Simulation summary

crystal; case; method; remark; result
Σ9 (221)[1-10] symmetric tilt grain boundary in fluorite CoSi2; -; r2SCAN + Landauer transport; this method missed its lab check on pure metals' clean boundaries; "specific resistance 1.97 fΩ m²; mean electron reflection probability 61.6 %; Landauer conductance per area 0.3122 ×10¹⁵ S/m²"
Σ3 (110) twist grain boundary in fluorite NiSi2; -; PBEsol + Landauer transport; the same calculation in r2SCAN missed its lab check on pure metals' clean boundaries; "specific resistance 2.33 fΩ m²; mean electron reflection probability 57.3 %; Landauer conductance per area 0.2455 ×10¹⁵ S/m²"
interface of fcc Al(111) with overlying CsCl-type IrAl(110); ordered bottom → top, 13:7 lateral supercell, strained ≤1.1%, close-packed directions in parallel; PBEsol + Landauer transport; "the same calculation in r2SCAN missed its lab check on sharp joins of pure metals; an idealized interface"; "specific resistance 3.24 fΩ m²; mean electron reflection probability (incident from the lower Al) 87.0 %; mean electron reflection probability (incident from the upper IrAl) 38.0 %; Landauer conductance per area 0.1930 ×10¹⁵ S/m²"
the asymmetric 33.6° grain boundary (-2 -13 5)/(-3 -3 2) (Σ33) in fcc Al; -; LAK + Landauer transport; the same calculation in r2SCAN missed its lab check; "specific resistance 0.420 fΩ m²; mean electron reflection probability (incident from the (-2 -13 5) grain) 37.7 %; mean electron reflection probability (incident from the (-3 -3 2) grain) 35.6 %; Landauer conductance per area 0.8717 ×10¹⁵ S/m²"
Σ13 (431)[-111] symmetric tilt grain boundary in CsCl-type RuAl; -; LDA + Landauer transport; "the same calculation in r2SCAN missed its lab check on pure metals' clean boundaries; its magnetic state is unsure"; "specific resistance 1.05 fΩ m²; mean electron reflection probability 58.9 %; Landauer conductance per area 0.5616 ×10¹⁵ S/m²"
asymmetric 50.1° grain boundary (2 -3 0)/(-2 8 -7) (Σ39) in CsCl-type NiAl; -; PBEsol + Landauer transport; "the same calculation in r2SCAN missed its lab check on pure metals' clean boundaries; a form of nearly equal energy has another resistance; may not be converged"; "specific resistance 0.713 fΩ m²; mean electron reflection probability (incident from the (2 -3 0) grain) 41.9 %; mean electron reflection probability (incident from the (-2 8 -7) grain) 43.0 %; Landauer conductance per area 0.5957 ×10¹⁵ S/m²"
junction of (111)-oriented fcc copper with (001)-oriented B20-phase RhSi; stacking from bottom to top, 15:4 coincidence cell, strain ≤ 2.4%, close-packed rows rotated by 6° from one crystal to the next; PBEsol + Landauer transport; "the same calculation in r2SCAN missed its lab check on sharp joins of pure metals; an idealized interface; sensitive to the cell, as the crystal has few channels"; "specific resistance 14.5 fΩ m²; mean electron reflection probability (incident from the lower Cu) 95.6 %; mean electron reflection probability (incident from the upper RhSi) 46.7 %; Landauer conductance per area 0.04901 ×10¹⁵ S/m²"
Σ17 (410)[001] symmetric tilt grain boundary in bcc Mo; -; LAK + Landauer transport; the same calculation in r2SCAN missed its lab check; "specific resistance 0.869 fΩ m²; mean electron reflection probability 50.8 %; Landauer conductance per area 0.5848 ×10¹⁵ S/m²"
Σ11 (77-1)/(-5-57)[1-10] asymmetric tilt grain boundary in fcc Ir; -; PBEsol + spin-orbit coupling + Landauer transport; "the same calculation in r2SCAN missed its lab check; may not be converged"; "specific resistance 0.581 fΩ m²; mean electron reflection probability (incident from the (77-1) grain) 53.2 %; mean electron reflection probability (incident from the (-5-57) grain) 51.3 %; Landauer conductance per area 0.8995 ×10¹⁵ S/m²"
asymmetric 46.4° grain boundary (12 -11 5)/(16 -3 -5) (Σ29) in fcc Cu; -; LAK + Landauer transport; the same calculation in r2SCAN missed its lab check; "specific resistance 0.185 fΩ m²; mean electron reflection probability (incident from the (12 -11 5) grain) 17.8 %; mean electron reflection probability (incident from the (16 -3 -5) grain) 17.0 %; Landauer conductance per area 0.9403 ×10¹⁵ S/m²"
fcc rhodium (001) junction containing 6.9 carbon atoms per square nanometre at the interface; stack given from the bottom upwards, close-packed rows aligned; r2SCAN + Landauer transport; "this method missed its lab check on sharp joins of pure metals; an idealized interface"; "specific resistance 0.188 fΩ m²; mean electron reflection probability 30.8 %; Landauer conductance per area 1.639 ×10¹⁵ S/m²"
bcc Mo(110) / Al2Mo-terminated R-3c Al5Mo(0001) junction; ordered bottom → top, 15:5 lateral supercell, strained ≤2.7%, close-packed directions in parallel; PBEsol + Landauer transport; "the same calculation in r2SCAN missed its lab check on sharp joins of pure metals; an idealized interface"; "specific resistance 3.10 fΩ m²; mean electron reflection probability (incident from the lower Mo) 82.7 %; mean electron reflection probability (incident from the upper Al5Mo) 46.5 %; Landauer conductance per area 0.2084 ×10¹⁵ S/m²"